crystal, space group, theory, result
LiCaN, P42/mmc, HLE16, "average high-frequency dielectric constant 4.949; n_avg (long-wavelength limit, mean over directions) 2.225; optical anisotropy Δn (n_e − n_o) 0.159"
PtAl6Si2, P-62m, MS-B86bl, density of states within about 0.2 eV of the Fermi energy 0.255 states/eV per atom